Calculations on Au2SbTe in P-6m2 with LDA (VWN) yield a theoretical band gap of 0.00 eV.
Calculations on WSTe in #160 (biaxially strained by +1% in the (0001) plane) with r2SCAN+D3(BJ) yield a theoretical band gap of 0.38 eV.
Calculations on Rh3In in #194 with LDA yield a theoretical band gap of 0.00 eV.
With BEEF-vdW, we obtain for HfPd in #63 a theoretical band gap of 0.00 eV.
With HSE06, we obtain for Cu2Al in #225 a theoretical band gap of 0.00 eV.
With r²SCAN, we obtain for Pt5Sn in #189 a theoretical band gap of 0.00 eV.
Calculations on VPt in #11 (using the VNi cell parameters) with revTPSS yield a theoretical band gap of 0.00 eV.
With HSE06, we obtain for ScGaCu2O4 in #164 (superlattice period 1 + 1) a theoretical band gap of 2.50 eV.
Calculations on ScAgS2 in #164 with PBE0 yield a theoretical band gap of 2.62 eV.
With HSE06, we obtain for ordered Ta0.8Nb0.2 in #2 a theoretical band gap of 0.00 eV.
With MS-B86bl, we obtain for CBiO3 in #166 a theoretical band gap of 1.91 eV.
With TASK, we obtain for Hf2TiS4Se2 in #156 (using the Hf2SnS4Se2 cell parameters) a theoretical band gap of 0.82 eV.
Calculations on CoNiCuSn2 in #156 (using the CoNiCuAl2 cell parameters) with HSE12s+SOC yield a theoretical band gap of 0.00 eV.
With AM05, we obtain for ordered Ga0.6Al0.4As0.6P0.4 in #8 a theoretical band gap of 1.33 eV.
Calculations on ordered Cd0.6Hg0.4Se in #119 ([100] axis strained uniaxially by +2%) with LDA yield a theoretical band gap of 0.00 eV.
With r2SCAN+SOC, we obtain for TaV3P2 in #107 a theoretical band gap of 0.00 eV.
Calculations on CaGaAlTe4 in #125 with LDA+SOC yield a theoretical band gap of 0.56 eV.
Calculations on Mn2SnSe4 in Cmmm with PBEsol yield a theoretical band gap of 0.00 eV.
Calculations on CaHgI2 in #166 (biaxially strained by +1.5% in the (11-20) plane) with HSE06 yield a theoretical band gap of 4.09 eV.
Calculations on CaTiN2 in #122 with r²SCAN yield a theoretical band gap of 3.04 eV.
With HSE06, we obtain for mohite (dicopper tin trisulfide) (under 6 GPa) a theoretical band gap of 0.92 eV.
With PBEsol, we obtain for anti-Ruddlesden-Popper Ca4Sb2O in I4/mmm a theoretical band gap of 0.80 eV.
With HSE06, we obtain for K3In2Br5 in #139 (applied [110]–[001] shear of +1.12%) a theoretical band gap of 2.52 eV.
With HSE06, we obtain for SnAg4In3 in #187 a theoretical band gap of 0.00 eV.
With sX-LDA, we obtain for hexagonal La2O3 in P-3m1 (+3.6% shear strain between [1-100] and [0001]) a theoretical band gap of 4.94 eV. In the lab, unstrained La2O3 (hexagonal, P-3m1) shows a band gap of 5.8 eV.
Calculations on La2PdSn3 in #8 with PBEsol yield a theoretical band gap of 0.00 eV.
With HSE06, we obtain for ordered Mg0.5Cd0.5Se in #160 a theoretical band gap of 2.16 eV.
Calculations on BaIn2O2 in I41/amd with PBEsol+U yield a theoretical band gap of 0.00 eV.
Calculations on RbLiMg3O4 in #8 (using the RbLiCd3O4 cell parameters) with r²SCAN yield a theoretical band gap of 3.25 eV.
With r2SCAN+D3(BJ), we obtain for RbBa2TaO5 in #71 (biaxially strained by +1.6% in the (010) plane) a theoretical band gap of 3.60 eV.
Calculations on scheelite-type yttrium orthovanadate with HSE06 yield a theoretical band gap of 4.35 eV. Measurements on YVO4 (I41/amd) find an optical gap of 4.0 eV (approximate absorption edge).
With LDA (VWN), we obtain for ordered In0.25Al0.75As in #156 a theoretical band gap of 0.81 eV.